Pt2 Sn5(10-11) surface (R-3m, #166), 11.7 Å thick film
functional: HSE06
vacuum work function: 4.2 eV

Ag8 Au1 Pt2(001) surface (C2/m, #12), 12.2 Å thick film
functional: HSE06
computed energy gap: 0.0 eV

As3 Ge1 Ir4 La2 (P-4m2, #115), neutral La-site vacancy, supercell size: 30 atoms, reference: pure elements
functional: r²SCAN
E_form: 4.8 eV

Al1 F6 Rb3 (I4/m, #87), neutral interstitial Cu atom, 30-atom simulation cell
functional: r²SCAN
remark: doubtful
computed widest DOS gap near the Fermi level EF: 1.047 eV

Ag1 Au4 Ga2 La1 (R-3m, #166)
functional: HSE06
DOS within ~0.2 eV of EF: 0.296 states/eV per atom

LaCuO3 (Pbcm), (100) surface, 8.0 Å film
functional: PBEsol
IP: 4.9 eV

MgCu2GeSe4 (I-42m), (100) surface, 5.7 Å film
functional: r²SCAN+D3(BJ)
IP: 5.5 eV

Pd5 Ti3 (P4/mmm, #123), substitutional Ge on the Ti site (next to 10 Pd and 4 Ti), 1 out of 12
functional: r²SCAN
lattice parameter a: 3.265 Å
unit cell dimension c: 11.53 Å
avg. dopant–NN distance (14 neighbors): 2.894 Å
lattice volume change on a per-atom basis: -0.307 %

ZrTiSi (P4/nmm)
functional: r²SCAN
heat of formation: -0.8 eV atom⁻¹

Bi1 Nb1 Ti6 (Amm2, #38)
functional: r²SCAN+SOC
DOS within ~0.4 eV of EF: 1.125 states/eV per atom

In3 N7 Sc3 Y1 (Cm, #8), neutral Y antisite on the Sc site (site 2 of 3), 42-atom simulation cell
functional: r²SCAN
average outward displacement of the defect's nearest neighbors: 0.075 Å
maximum host-atom displacement Δr_max: 0.087 Å

La3PdPtGe4 (Cm)
functional: PET-MAD-S 1.6 (machine-learned potential)
Hill shear modulus: 36.57 GPa
VRH-averaged elastic modulus E: 94.55 GPa
Γ-point frequency of the computational cell's topmost phonon branch: 219.8 cm^-1
mixing energy relative to La3Pt2Ge4 and La3Pd2Ge4 in the C2/m structure: 0.538 meV atom⁻¹
VRH Poisson's ratio: 0.293
polycrystalline longitudinal sound velocity: 3.929 km/s